DFT results

rhombohedral TiS2 (R3m), cell parameters taken from TiSe2 by r2SCAN+D3(BJ) (remark: without LO-TO splitting) => top zone-centre optical mode 365 cm-1